According to DFT-r2SCAN, spinel Zr3N4 has a magnetic moment of 0.00 μB per atom.

According to DFT-r2SCAN, YZr2N3 in P4/nmm has a shear modulus of 150 GPa and a Young's modulus of 367 GPa.

At the DFT-r2SCAN level, Hf4TeS in P-3m1 (no spin) shows a theoretical band gap of 0.00 eV.

According to DFT-r2SCAN, Li2Nb3N4 in R-3m has a shear modulus of 131 GPa and a Young's modulus of 321 GPa.

According to DD-RSH-CAM, Na6Be3(BO3)4 in R3c has a theoretical excess of the least direct gap over the band gap by DD-RSH-CAM of 0.00 eV.

At the Meep, on r²SCAN with the gap of HSE06 level, RhVO4 in P21 (gap: HSE06, wavelength: 365, period: 100, width: 30, height: 150) shows a wire-grid extinction ratio at 365 nm of 24.7 dB and a wire-grid transmittance at 365 nm of 66 %.

At the r²SCAN+U, with HSE06's ε∞ level, MnVO4 in C2/m shows a highest vibration at Γ, with the longitudinal shift of 1034 cm⁻¹ and a largest principal refractive index of 2.36.

According to G0W0 from r²SCAN, Ba2BiCdO6 in I4/m has a narrowing of the bands at the Fermi level by G0W0 from r2SCAN of 0.00 %, an occupied bandwidth by G0W0 from r2SCAN of 5.12 eV and a quasiparticle weight Z at the Fermi level by G0W0 from r2SCAN of 0.52.

According to r²SCAN+rVV10, SiF in P-3m1 has a magnetic moment of 0.00 μB per atom.

According to DFT-r2SCAN, Nb5VGa2 in P-4m2 (remark: the magnetic order is undecided) has a largest atomic moment of 1.54 μB, a magnetisation of 0.00 T, a size of the spin polarisation at Fermi level of 0.00 % and a lead of parallel spins over the best other order of -5 meV per magnetic atom.

According to r²SCAN+rVV10, a (110)-oriented LiBiGeS4 surface in P4/nnc has a surface energy of 0.31 J/m².

At the DFT-HSE06 level, 4H-GaP shows a theoretical band gap of 2.22 eV. Experimentally, GaP (sphalerite) has a band gap of 2.3 eV.

At the DFT-r2SCAN level, Zr2Nb2Zn in I4/mmm shows a phonon-limited resistivity at 300 K along the best direction in r2SCAN of 36.54 μΩ cm, a ratio of the highest to the lowest resistivity by direction in r2SCAN of 2.71, a phonon-limited resistivity at 77 K by Ziman's formula in r2SCAN of 7.72 μΩ cm, a rise of the phonon-limited resistivity with temperature at 300 K in r2SCAN of 0.357 % per K, a Drude lifetime of the electrons at 300 K in r2SCAN of 4.6 fs and a plasma energy in r2SCAN of 4.78 eV.

At the DFT-r2SCAN level, L10 FePd in P4/mmm shows a formation energy of -0.12 eV per atom.

According to r²SCAN, with a whole hole, Li5Cu(PO4)2 in Pm (element: O, hole: whole) has a first inflection of the O K edge with a whole hole of 534.9 eV, a first peak of the O K edge with a whole hole of 536.9 eV, a cross-section at the first peak of the O K edge with a whole hole of 1.838 Mb and a tallest peak of the O K edge with a whole hole of 536.9 eV.

At the r²SCAN+D4 level, Ge6As2P6Se3 in P31m shows a bulk modulus of 28 GPa.

At the DFT-r2SCAN level, Zr3RhIr2In3 in P-62m shows a shear modulus of 60 GPa and a Young's modulus of 160 GPa.

At the DFT-r2SCAN level, TaBS in P-3m1 shows a density of 8.48 g/cm³, a cohesive energy of 6.73 eV/atom and a states at Fermi level of 0.16 per eV per atom.

At the DFT-r2SCAN level, Li6Ni3In5GaO15 in C2/c shows a largest atomic moment of 1.62 μB, a magnetisation of 0.00 T and a lead of parallel spins over the best other order of -56 meV per magnetic atom.

At the DFT-r2SCAN level, LuSn4 in R-3m shows a formation energy of -0.11 eV per atom.

At the DFT-r2SCAN level, a (10-14)-oriented Mg2Re2Te5 surface in R-3 shows a surface energy of 0.18 J/m².

At the DFT-HSE06 level, Nd2CuSbSe5 in Pnma (remark: 4f levels left out) shows a theoretical band gap of 1.01 eV.

According to DFT-r2SCAN, the (0001) surface of LiScS2 in R-3m has a surface energy of 0.46 J/m².

According to r²SCAN, from the optical spectrum, CuSeF in P-1 (wavelength: 633, thickness: 10) has a plasma energy of the free electrons of 2.74 eV.